Calculated properties

Compound; Space group; System; Method; Remark; Result
Mg₂ZnS₂Se; Cmc2₁, no. 36; -; optB86b-vdW; -; hole mass (harmonic mean over directions) 0.605 m_e
V2W2O11; R-3m; -; DFT (PBEsol); doubtful; hole mass (harmonic mean over directions) 2.185 m_e
Ti₆Al₂N; Fm-3m, no. 225; -; hybrid DFT (HSE06); without LO-TO splitting; top optical phonon 567 cm⁻¹
Sn₄O₂F₂IBr; Cmm2, no. 35; -; DFT (PBEsol); -; volume 20.7 Å³ per atom
Al2GaSbAs2; P1; -; DFT (LDA); -; energy of formation -0.31 eV per atom
PbGe₂S₂Se; Cmc2₁, no. 36; -; hybrid DFT (HSE06); -; energy of formation -0.30 eV per atom
VS₂; P4₂/mnm, no. 136; -; MACE-MPA-0 (machine-learned potential); -; volume 17.2 Å³ per atom
LaTaNbCu₂; I-4m2, no. 119; -; hybrid DFT (HSE06); -; volume 19.8 Å³ per atom
YScIn₂N₄; P4/mmm, no. 123; +3.6% (001) biaxial strain; PET-OMAD-S (machine-learned potential); -; "energy relative to the unstrained cell 29.34 meV/atom; mean in-plane stress, positive in tension 9.539 GPa"
Sb₂B₃P₄As; R3m, no. 160; lattice parameters set to Al₂B₃P₄As values; hybrid DFT (HSE06); -; theoretical band gap 0.00 eV
ordered Ge₀.₇₅Sn₀.₂₅Te; R-3m, no. 166; -; HSEsol; -; theoretical smallest direct gap 0.381 eV
CaGeIn₄O₈; R3m, no. 160; -; SevenNet-0 (machine-learned potential); -; energy of formation -1.72 eV per atom